Relaxed structures from a DFT study of an O vacancy near the interface of monoclinic HfO2(001) on amorphous SiO2

They can include metastable forms and reference structures, such as a clean host or a free molecule. Learned potentials proposed many of the starting structures, and made any amorphous part.

A reaction's end (H2Hf50O177Si39, charge +2), relaxed in r2SCAN:
268
Lattice="11.4649 0 0 0.1224 11.5557 0 0 0 26.6217" pbc="T T T"
O 10.513 1.847 0.093
O 0.532 4.105 0.091
O 2.9 8.676 0.106
O 7.915 8.789 0.083
O 3.488 11.355 0.11
O 6.163 4.424 0.23
O 1.263 6.763 0.233
O 2.788 2.314 0.526
O 9.67 5.309 0.509
O 0.591 9.325 0.505
O 7.455 0.25 0.625
Hf 5.688 11.403 0.67
H 5.318 7.092 0.863
Hf 10.008 9.022 0.967
Hf 3.307 6.781 1.105
Hf 0.772 2.235 1.241
Hf 7.88 4.515 1.237
Hf 9.145 0.768 1.386
Hf 4.66 3.148 1.456
Hf 0.114 5.574 1.609
Hf 2.409 10.124 1.564
O 8.323 2.697 1.748
Hf 6.84 8.019 1.705
O 1.199 0.324 1.778
O 3.67 4.911 1.786
O 5.841 9.697 1.855
O 10.635 7.359 2.002
O 5.446 1.422 2.373
O 7.737 6.151 2.412
O 10.124 10.665 2.396
O 0.908 3.785 2.565
O 3.276 8.357 2.58
O 10.807 1.739 2.731
O 6.298 3.989 2.722
O 8.57 8.651 2.699
O 1.74 6.278 2.763
O 3.866 10.94 2.795
O 3.52 2.832 3.205
O 10.296 5.102 3.195
O 8.145 0.562 3.263
O 1.244 9.739 3.27
O 5.839 7.534 3.41
Hf 0.211 0.003 3.675
Hf 7.136 2.281 3.683
Hf 2.605 4.605 3.745
Hf 9.498 6.974 3.731
Hf 4.829 9.343 3.771
Hf 3.97 1.026 4.065
Hf 8.663 10.31 4.111
Hf 10.852 3.336 4.18
Hf 6.303 5.649 4.173
Hf 1.764 7.949 4.166
O 1.935 0.774 4.412
O 6.65 10.001 4.438
O 8.844 3.037 4.476
O 4.321 5.346 4.48
O 11.232 7.527 4.561
O 5.873 1.313 5.026
O 10.548 10.553 5.042
O 1.311 3.629 5.11
O 8.212 5.925 5.077
O 3.65 8.251 5.159
O 11.149 1.474 5.332
O 6.592 3.783 5.344
O 2.065 6.073 5.391
O 8.956 8.383 5.351
O 4.38 10.729 5.351
O 3.593 2.051 5.892
O 10.489 4.386 5.943
O 1.357 8.97 5.919
O 8.275 11.295 5.908
O 5.95 6.599 6.006
Hf 1.589 1.728 6.314
Hf 6.28 10.949 6.318
Hf 8.472 4.047 6.352
Hf 3.924 6.346 6.396
Hf 10.841 8.613 6.366
Hf 9.902 0.411 6.73
Hf 5.319 2.745 6.733
Hf 0.768 5.057 6.815
Hf 7.693 7.339 6.796
Hf 3.108 9.648 6.776
O 2.147 11.441 7.043
O 8.965 2.231 7.114
O 4.379 4.533 7.14
O 6.717 9.117 7.091
O 11.322 6.854 7.232
O 6.205 1.032 7.649
O 10.88 10.263 7.641
O 1.651 3.337 7.712
O 8.571 5.641 7.744
O 4.004 7.939 7.764
O 0.095 1.276 7.945
O 4.78 10.502 7.934
O 7.01 3.613 7.978
O 2.441 5.902 8.031
O 9.345 8.183 8.018
O 8.817 0.07 8.508
O 4.275 2.422 8.532
O 2.004 9.289 8.507
O 11.152 4.698 8.612
O 6.661 7.02 8.659
Hf 7.909 1.866 8.916
Hf 1.086 11.107 8.899
Hf 3.323 4.202 8.995
Hf 5.664 8.796 8.963
Hf 10.225 6.509 9.085
Hf 4.695 0.589 9.304
Hf 0.158 2.885 9.392
Hf 9.376 9.817 9.376
Hf 7.096 5.197 9.45
Hf 2.492 7.544 9.481
O 2.701 0.246 9.671
O 7.388 9.523 9.724
O 9.633 2.429 9.859
O 5.093 4.878 9.861
O 0.527 7.084 9.923
O 6.589 0.836 10.248
O 11.262 10.123 10.204
O 2.028 3.171 10.307
O 8.97 5.364 10.381
O 4.438 7.727 10.39
O 0.458 0.988 10.549
O 7.331 3.286 10.532
O 5.133 10.227 10.517
O 2.833 5.601 10.638
O 9.687 7.918 10.713
O 4.314 1.611 11.074
O 2.115 8.829 11.109
O 8.967 10.951 11.129
O 11.252 3.855 11.258
O 6.719 6.104 11.506
Hf 2.308 1.206 11.553
Hf 9.213 3.614 11.604
Hf 7.056 10.459 11.615
Hf 4.709 5.906 11.65
Hf 0.111 8.241 11.723
Hf 6.128 2.188 11.808
Hf 10.75 11.531 11.847
Hf 3.861 9.46 11.919
Hf 1.554 4.586 12.053
Hf 8.402 7.025 12.405
O 7.519 8.756 12.37
O 3.024 11.134 12.35
O 5.007 3.849 12.488
O 1.463 6.867 12.576
O 10.99 9.822 12.707
O 9.638 1.656 12.79
O 7.215 0.662 12.877
O 2.543 2.885 12.862
O 4.013 7.691 13
O 0.702 0.653 13.145
O 7.608 3.066 13.05
O 9.347 4.936 13.088
O 5.457 10.507 13.089
O 10.476 7.066 13.166
O 3.282 5.381 13.278
O 4.778 1.59 13.617
Si 4.002 3.102 13.564
Si 2.715 6.876 13.602
Si 8.252 1.699 13.656
O 0.464 4.769 13.659
Si 10.581 5.581 13.947
Si 5.034 0.038 14.26
O 1.601 9.821 14.261
O 8.059 6.926 14.366
Si 0.842 11.292 14.476
O 10.79 11.035 15.043
O 3.918 3.548 15.067
O 2.297 7.401 15.073
O 3.93 11.012 15.092
O 8.214 1.668 15.275
O 6.15 0.237 15.395
O 10.402 5.403 15.542
Si 1.594 8.794 15.535
O 8.94 9.129 15.52
O 1.536 0.416 15.718
Si 8.212 7.682 15.773
O 11.502 8.634 15.916
Si 10.336 9.779 15.983
Si 6.904 1.377 16.246
Si 2.904 11.111 16.323
O 6.013 2.731 16.437
O 6.753 7.87 16.417
Si 4.628 3.584 16.509
O 2.418 9.593 16.694
O 4.823 5.151 16.836
O 9.027 6.925 16.982
Si 10.249 5.876 17.081
O 3.538 2.96 17.513
O 10.225 10.319 17.484
O 3.429 0.307 17.585
O 0.144 6.597 17.583
O 7.224 0.775 17.709
O 4.562 7.715 17.664
Si 6.07 8.328 17.79
Si 4.196 6.155 17.949
O 6.302 9.914 17.88
O 2.613 5.978 18.084
O 10.01 4.697 18.211
Si 3.087 1.686 18.377
O 1.51 1.699 18.695
Si 7.042 11.08 18.724
Si 1.211 6.365 18.766
Si 10.069 10.567 19.058
O 6.644 7.708 19.197
O 4.917 5.712 19.332
O 10.751 0.352 19.445
O 8.475 10.666 19.377
O 1.377 7.7 19.646
O 3.985 1.739 19.705
Si 10.72 4.373 19.664
O 0.667 5.167 19.709
Si 0.384 1.461 19.838
O 10.766 9.357 19.892
O 5.972 11.4 19.893
O 11.009 2.824 19.972
Si 6.135 6.456 20.075
O 7.367 5.451 20.314
Si 0.745 8.911 20.479
O 1.827 10.129 20.456
Si 4.824 0.789 20.694
O 9.805 4.86 20.917
O 1.182 1.01 21.205
Si 8.338 5.013 21.523
O 5.82 1.718 21.558
O 5.53 6.836 21.554
Si 2.2 11.249 21.577
O 3.806 11.552 21.57
O 5.198 4.2 22.048
O 0.553 8.485 22.045
O 7.747 3.611 22.152
Si 6.253 3.01 22.382
Si 5.066 5.712 22.613
O 8.328 6.196 22.673
O 1.721 10.624 23.029
O 3.607 5.907 23.23
Si 0.764 9.339 23.392
O 6.105 2.504 23.937
O 6.06 5.788 23.915
Si 7.436 6.614 23.958
O 10.8 9.803 23.985
O 7.118 8.168 24.23
O 10.149 0.711 24.33
O 11.336 2.991 24.423
O 1.8 4.746 24.505
O 8.292 10.417 24.497
O 3.572 1.463 24.626
O 1.367 8.402 24.583
Si 3.311 5.239 24.677
O 10.757 5.498 24.757
Si 9.822 10.773 24.794
Si 4.853 2.443 24.925
O 4.233 3.93 25.027
Si 0.387 4.369 25.092
Si 11.126 1.614 25.195
O 8.178 6.044 25.304
Si 7.276 9.414 25.266
O 1.148 1.05 25.68
Si 9.726 6.23 25.747
O 5.948 10.201 25.706
O 3.645 6.225 25.872
Si 2.768 1.105 25.988
H 5.899 4.784 25.99
O 10.191 7.727 26
Si 1.407 8.262 26.175
O 5.29 1.913 26.421
O 9.962 10.772 26.425

A reaction's end (H2Hf50O177Si39, charge +2), relaxed in r2SCAN:
268
Lattice="11.4649 0 0 0.1224 11.5557 0 0 0 26.6217" pbc="T T T"
O 10.535 1.835 0.085
O 0.499 4.109 0.089
O 2.924 8.649 0.101
O 7.922 8.789 0.08
O 3.486 11.336 0.117
O 1.337 6.731 0.206
O 6.124 4.273 0.305
O 2.78 2.311 0.497
O 9.617 5.301 0.527
O 0.606 9.295 0.504
O 7.469 0.216 0.627
Hf 5.692 11.411 0.694
H 5.256 7.112 0.832
Hf 10.003 9.015 0.959
Hf 0.788 2.231 1.238
Hf 7.759 4.464 1.242
Hf 3.238 6.814 1.205
Hf 9.144 0.769 1.394
Hf 4.742 3.192 1.4
Hf 0.062 5.56 1.606
Hf 2.411 10.135 1.561
O 3.65 4.927 1.731
Hf 6.837 7.996 1.703
O 1.2 0.313 1.775
O 8.3 2.653 1.776
O 5.843 9.685 1.865
O 10.644 7.36 2.007
O 5.461 1.423 2.357
O 7.702 6.155 2.421
O 10.133 10.65 2.395
O 0.901 3.789 2.554
O 3.268 8.338 2.587
O 10.818 1.733 2.733
O 8.561 8.644 2.691
O 6.296 3.98 2.814
O 1.73 6.285 2.752
O 3.867 10.935 2.795
O 3.538 2.853 3.21
O 10.309 5.109 3.217
O 8.154 0.541 3.271
O 1.258 9.738 3.276
O 5.814 7.528 3.4
Hf 7.151 2.265 3.698
Hf 2.607 4.586 3.735
Hf 9.482 6.969 3.731
Hf 0.334 11.554 3.679
Hf 4.841 9.349 3.78
Hf 3.972 1.049 4.048
Hf 8.669 10.298 4.114
Hf 10.853 3.328 4.185
Hf 6.304 5.649 4.183
Hf 1.744 7.948 4.191
O 1.938 0.781 4.404
O 6.653 9.989 4.448
O 8.852 3.028 4.494
O 4.309 5.362 4.471
O 11.218 7.531 4.568
O 5.87 1.307 5.028
O 10.55 10.547 5.047
O 1.314 3.627 5.104
O 8.214 5.924 5.087
O 3.642 8.256 5.16
O 11.152 1.468 5.336
O 6.6 3.783 5.382
O 2.054 6.075 5.393
O 8.948 8.381 5.353
O 4.383 10.729 5.355
O 3.595 2.049 5.892
O 1.349 8.967 5.933
O 8.275 11.293 5.91
O 10.493 4.379 5.95
O 5.944 6.605 6.014
Hf 1.593 1.726 6.312
Hf 6.278 10.951 6.322
Hf 8.474 4.044 6.368
Hf 3.918 6.347 6.395
Hf 10.829 8.612 6.375
Hf 9.9 0.411 6.735
Hf 5.318 2.745 6.737
Hf 0.766 5.057 6.816
Hf 7.686 7.338 6.804
Hf 3.111 9.65 6.777
O 2.143 11.439 7.041
O 8.966 2.229 7.126
O 4.375 4.534 7.14
O 6.715 9.118 7.098
O 11.317 6.853 7.237
O 10.877 10.262 7.647
O 6.204 1.032 7.655
O 1.649 3.338 7.71
O 8.569 5.642 7.755
O 4.003 7.939 7.766
O 0.096 1.275 7.948
O 4.777 10.503 7.938
O 7.012 3.611 7.996
O 2.439 5.903 8.034
O 9.342 8.184 8.022
O 8.816 0.069 8.513
O 4.273 2.423 8.536
O 2.006 9.291 8.512
O 11.15 4.698 8.618
O 6.658 7.019 8.667
Hf 7.908 1.864 8.926
Hf 1.085 11.106 8.9
Hf 3.321 4.203 8.997
Hf 5.662 8.797 8.966
Hf 10.224 6.508 9.09
Hf 4.694 0.59 9.307
Hf 0.157 2.884 9.393
Hf 9.374 9.817 9.381
Hf 7.093 5.196 9.459
Hf 2.491 7.545 9.482
O 2.7 0.247 9.67
O 7.386 9.523 9.728
O 9.633 2.427 9.866
O 5.09 4.877 9.867
O 0.526 7.084 9.927
O 11.261 10.123 10.208
O 6.588 0.835 10.256
O 2.025 3.171 10.305
O 8.968 5.369 10.394
O 4.435 7.727 10.394
O 0.456 0.986 10.55
O 7.331 3.285 10.543
O 5.132 10.227 10.521
O 2.831 5.601 10.643
O 9.686 7.92 10.716
O 4.312 1.614 11.075
O 2.113 8.828 11.113
O 8.965 10.95 11.135
O 11.251 3.855 11.262
O 6.714 6.102 11.51
Hf 2.306 1.205 11.551
Hf 9.212 3.611 11.611
Hf 7.055 10.456 11.62
Hf 4.705 5.905 11.656
Hf 0.112 8.241 11.726
Hf 6.126 2.187 11.814
Hf 10.749 11.53 11.849
Hf 3.859 9.459 11.921
Hf 1.55 4.587 12.056
Hf 8.404 7.021 12.396
O 7.518 8.751 12.37
O 3.024 11.134 12.351
O 5.003 3.848 12.498
O 1.462 6.869 12.584
O 10.992 9.823 12.713
O 9.637 1.655 12.796
O 7.213 0.66 12.884
O 2.537 2.884 12.856
O 4.013 7.69 13.004
O 0.703 0.657 13.144
O 7.605 3.064 13.058
O 9.345 4.932 13.094
O 5.457 10.502 13.096
O 10.476 7.063 13.166
O 3.279 5.381 13.288
O 4.775 1.586 13.613
Si 3.993 3.094 13.563
Si 2.715 6.878 13.61
Si 8.251 1.698 13.662
O 0.463 4.771 13.665
Si 10.578 5.581 13.95
Si 5.033 0.038 14.262
O 1.603 9.83 14.266
O 8.064 6.924 14.359
Si 0.843 11.301 14.476
O 10.791 11.045 15.045
O 3.882 3.514 15.071
O 2.3 7.41 15.08
O 3.93 11.015 15.098
O 8.212 1.67 15.281
O 6.146 0.244 15.399
O 10.396 5.403 15.546
Si 1.596 8.804 15.541
O 8.945 9.135 15.507
O 1.536 0.429 15.717
Si 8.214 7.689 15.758
O 11.504 8.645 15.923
Si 10.336 9.787 15.981
Si 6.897 1.387 16.246
Si 2.902 11.125 16.326
O 6.007 2.744 16.428
O 6.75 7.889 16.386
Si 4.616 3.591 16.498
O 2.415 9.607 16.701
O 4.798 5.17 16.779
O 9.02 6.936 16.977
Si 10.241 5.885 17.081
O 3.547 2.987 17.536
O 10.211 10.326 17.483
O 3.425 0.33 17.584
O 0.141 6.601 17.578
O 4.564 7.725 17.65
O 7.21 0.791 17.714
Si 6.073 8.337 17.766
Si 4.195 6.162 17.915
O 6.303 9.922 17.875
O 2.614 5.992 18.083
O 10 4.715 18.222
Si 3.084 1.705 18.383
O 1.506 1.722 18.697
Si 7.034 11.09 18.723
Si 1.209 6.375 18.76
Si 10.062 10.583 19.055
O 6.667 7.697 19.155
O 4.946 5.688 19.272
O 10.747 0.369 19.436
O 8.468 10.683 19.379
O 1.37 7.715 19.634
O 3.975 1.746 19.716
Si 10.716 4.392 19.672
O 0.667 5.181 19.709
Si 0.378 1.477 19.837
O 10.759 9.374 19.893
O 5.959 11.4 19.89
O 11.002 2.841 19.98
Si 6.148 6.446 20.026
O 7.372 5.444 20.305
Si 0.74 8.922 20.473
O 1.822 10.14 20.452
Si 4.817 0.791 20.696
O 9.81 4.887 20.932
O 1.175 1.02 21.203
Si 8.333 5.011 21.524
O 5.503 6.85 21.483
O 3.677 0 21.573
O 5.819 1.718 21.557
Si 2.193 11.258 21.576
O 5.25 4.22 22.025
O 0.555 8.484 22.037
O 7.77 3.592 22.139
Si 6.272 3.006 22.377
Si 5.053 5.733 22.547
O 8.261 6.183 22.682
O 1.71 10.627 23.024
O 3.55 5.846 23.107
Si 0.76 9.338 23.385
O 6.101 2.523 23.931
O 5.948 5.923 23.906
Si 7.39 6.645 23.965
O 10.793 9.785 23.981
O 7.11 8.209 24.22
O 10.169 0.705 24.321
O 11.419 2.961 24.413
O 1.705 4.922 24.545
Si 3.259 5.173 24.54
O 8.293 10.444 24.505
O 3.577 1.416 24.602
O 1.38 8.402 24.573
O 10.637 5.427 24.748
Si 9.83 10.773 24.792
Si 4.843 2.425 24.907
O 4.113 3.875 24.932
Si 0.326 4.371 25.099
Si 11.159 1.589 25.192
O 8.112 6.082 25.313
Si 7.278 9.44 25.275
H 4.675 6.461 25.554
O 1.162 0.993 25.669
O 3.736 6.262 25.716
O 5.941 10.203 25.718
Si 9.66 6.205 25.767
Si 2.782 1.086 25.979
O 10.205 7.682 26.014
Si 1.423 8.252 26.165
O 5.261 1.865 26.391
O 9.986 10.758 26.419

A reaction's end (H2Hf50O177Si39, charge +2), relaxed in r2SCAN:
268
Lattice="11.4649 0 0 0.1224 11.5557 0 0 0 26.6217" pbc="T T T"
O 10.534 1.85 0.1
O 0.525 4.113 0.113
O 2.881 8.651 0.105
O 7.949 8.813 0.065
O 3.491 11.356 0.11
H 5.952 6.518 0.211
O 1.203 6.774 0.235
O 6.172 4.356 0.366
O 2.806 2.327 0.535
O 9.63 5.32 0.49
O 0.598 9.346 0.49
O 7.472 0.193 0.66
Hf 5.693 11.415 0.683
Hf 10.045 9.04 0.947
Hf 0.798 2.228 1.246
Hf 3.076 6.75 1.165
Hf 7.824 4.461 1.276
Hf 9.157 0.763 1.398
Hf 4.758 3.213 1.416
Hf 11.476 5.534 1.619
Hf 2.417 10.133 1.552
Hf 6.977 8.034 1.724
O 1.209 0.313 1.785
O 8.308 2.635 1.79
O 3.686 4.948 1.832
O 5.822 9.626 1.806
O 10.599 7.357 2.017
O 5.466 1.429 2.367
O 7.746 6.167 2.428
O 10.141 10.646 2.402
O 0.882 3.775 2.579
O 3.241 8.324 2.56
O 10.818 1.716 2.741
O 8.564 8.665 2.72
O 6.322 3.974 2.837
O 1.67 6.254 2.757
O 3.893 10.917 2.781
O 3.536 2.837 3.215
O 10.259 5.076 3.212
O 5.718 7.433 3.225
O 8.156 0.53 3.283
O 1.253 9.729 3.267
Hf 7.15 2.251 3.712
Hf 2.611 4.573 3.746
Hf 4.828 9.305 3.738
Hf 0.341 11.545 3.682
Hf 9.491 6.948 3.758
Hf 3.978 1.034 4.045
Hf 8.671 10.309 4.138
Hf 10.856 3.304 4.198
Hf 6.287 5.639 4.177
Hf 1.745 7.938 4.178
O 1.945 0.763 4.409
O 6.65 9.922 4.43
O 8.853 3.004 4.509
O 4.314 5.308 4.52
O 11.226 7.503 4.577
O 5.87 1.28 5.031
O 1.312 3.609 5.119
O 8.195 5.911 5.09
O 3.64 8.234 5.138
O 10.55 10.54 5.056
O 11.156 1.456 5.342
O 4.382 10.698 5.336
O 6.6 3.766 5.394
O 2.057 6.063 5.392
O 8.957 8.365 5.362
O 3.6 2.038 5.893
O 10.489 4.383 5.946
O 1.351 8.96 5.919
O 8.263 11.283 5.916
O 5.933 6.651 5.968
Hf 1.599 1.713 6.318
Hf 6.26 10.932 6.315
Hf 8.471 4.03 6.372
Hf 3.915 6.331 6.398
Hf 10.835 8.598 6.382
Hf 9.901 0.399 6.745
Hf 5.318 2.732 6.745
Hf 0.766 5.043 6.82
Hf 7.683 7.329 6.805
Hf 3.11 9.636 6.766
O 2.147 11.425 7.043
O 8.972 2.218 7.134
O 6.723 9.114 7.105
O 4.397 4.534 7.162
O 11.323 6.843 7.243
O 6.199 1.014 7.654
O 1.651 3.325 7.716
O 10.877 10.248 7.65
O 8.563 5.633 7.752
O 4 7.933 7.757
O 0.096 1.26 7.95
O 4.773 10.492 7.93
O 7.015 3.594 8.004
O 2.439 5.89 8.035
O 9.341 8.17 8.024
O 8.814 0.054 8.514
O 4.269 2.412 8.538
O 2 9.275 8.502
O 11.145 4.683 8.615
O 6.64 7.001 8.652
Hf 7.908 1.851 8.932
Hf 1.087 11.091 8.903
Hf 3.322 4.194 9.004
Hf 5.659 8.787 8.964
Hf 10.222 6.496 9.093
Hf 4.692 0.579 9.308
Hf 0.155 2.872 9.397
Hf 9.371 9.802 9.386
Hf 7.09 5.185 9.462
Hf 2.487 7.536 9.482
O 2.699 0.234 9.672
O 7.382 9.505 9.734
O 9.632 2.411 9.872
O 5.089 4.861 9.877
O 0.523 7.072 9.93
O 11.258 10.112 10.209
O 6.584 0.826 10.257
O 2.023 3.162 10.309
O 8.966 5.354 10.386
O 4.431 7.718 10.389
O 0.455 0.976 10.549
O 7.33 3.275 10.546
O 5.128 10.219 10.517
O 2.829 5.593 10.644
O 9.682 7.911 10.714
O 4.309 1.605 11.075
O 2.11 8.823 11.107
O 8.961 10.944 11.133
O 11.248 3.846 11.261
O 6.713 6.099 11.508
Hf 2.303 1.199 11.554
Hf 9.209 3.603 11.614
Hf 7.051 10.452 11.621
Hf 4.702 5.897 11.659
Hf 0.107 8.236 11.726
Hf 6.122 2.18 11.817
Hf 10.744 11.526 11.849
Hf 3.856 9.454 11.92
Hf 1.548 4.58 12.057
Hf 8.395 7.018 12.408
O 7.516 8.751 12.376
O 3.021 11.127 12.352
O 5 3.843 12.499
O 1.457 6.866 12.582
O 10.986 9.818 12.71
O 9.633 1.65 12.797
O 7.211 0.655 12.884
O 2.534 2.878 12.859
O 4.008 7.686 13.001
O 0.7 0.652 13.14
O 7.602 3.06 13.06
O 9.34 4.933 13.09
O 5.453 10.5 13.093
O 10.468 7.064 13.166
O 3.274 5.378 13.285
O 4.769 1.581 13.615
Si 3.991 3.089 13.566
Si 2.71 6.875 13.608
Si 8.247 1.693 13.665
O 0.457 4.767 13.66
Si 10.574 5.58 13.946
Si 5.029 0.032 14.264
O 1.598 9.825 14.261
O 8.041 6.921 14.364
Si 0.839 11.296 14.473
O 10.786 11.042 15.036
O 3.886 3.523 15.07
O 2.294 7.407 15.077
O 3.926 11.003 15.095
O 8.207 1.667 15.283
O 6.142 0.244 15.399
O 10.391 5.411 15.539
Si 1.589 8.8 15.538
O 8.938 9.128 15.497
O 1.534 0.426 15.71
Si 8.195 7.69 15.764
O 11.495 8.641 15.912
Si 10.327 9.783 15.972
Si 6.891 1.387 16.25
Si 2.898 11.12 16.324
O 6.002 2.744 16.428
O 6.738 7.907 16.4
Si 4.612 3.594 16.502
O 2.403 9.605 16.699
O 4.796 5.17 16.792
O 8.998 6.927 16.975
Si 10.227 5.885 17.075
O 3.534 2.983 17.525
O 10.2 10.324 17.471
O 3.424 0.327 17.576
O 0.112 6.618 17.583
O 4.539 7.733 17.628
O 7.206 0.794 17.716
Si 6.042 8.353 17.772
Si 4.171 6.172 17.91
O 6.27 9.94 17.878
O 2.587 5.997 18.046
O 9.996 4.695 18.192
Si 3.074 1.702 18.375
O 1.495 1.71 18.68
Si 7.022 11.095 18.727
Si 1.193 6.376 18.75
Si 10.053 10.576 19.045
O 6.607 7.729 19.177
O 4.893 5.719 19.286
O 10.736 0.363 19.426
O 8.459 10.671 19.369
Si 10.705 4.38 19.647
O 1.369 7.708 19.635
O 3.964 1.749 19.706
O 0.654 5.172 19.688
Si 0.369 1.47 19.824
O 10.759 9.369 19.874
O 5.965 11.421 19.905
O 10.995 2.833 19.963
Si 6.092 6.472 20.049
O 7.331 5.477 20.288
O 1.823 10.138 20.444
Si 0.738 8.922 20.462
Si 4.813 0.814 20.699
O 9.78 4.879 20.884
O 1.167 1.017 21.189
Si 8.315 5.053 21.491
O 5.461 6.86 21.511
O 3.673 0.012 21.57
O 5.8 1.762 21.55
Si 2.192 11.261 21.565
O 0.539 8.496 22.028
O 7.72 3.663 22.136
O 5.16 4.237 22.059
Si 6.23 3.056 22.38
Si 5.046 5.757 22.613
O 8.331 6.263 22.61
O 1.709 10.635 23.015
O 3.62 5.966 23.304
Si 0.752 9.352 23.371
O 6.112 2.535 23.929
O 6.077 5.861 23.866
Si 7.453 6.67 23.909
O 10.791 9.813 23.974
O 7.135 8.227 24.201
O 10.187 0.735 24.325
O 11.398 3.004 24.431
O 8.299 10.482 24.497
O 3.599 1.484 24.632
O 1.828 4.822 24.579
O 1.359 8.411 24.561
Si 3.358 5.271 24.747
O 10.769 5.499 24.758
Si 9.837 10.806 24.785
Si 4.881 2.477 24.94
O 4.226 3.938 25.063
Si 0.412 4.391 25.108
Si 11.161 1.631 25.203
O 8.205 6.115 25.24
Si 7.292 9.459 25.249
O 1.173 1.055 25.696
Si 9.727 6.24 25.731
O 5.955 10.214 25.706
Si 2.799 1.127 25.992
O 3.665 6.244 25.974
O 10.233 7.73 26.004
Si 1.385 8.274 26.148
O 5.313 1.887 26.417
O 9.984 10.787 26.416
H 5.783 7.229 26.599
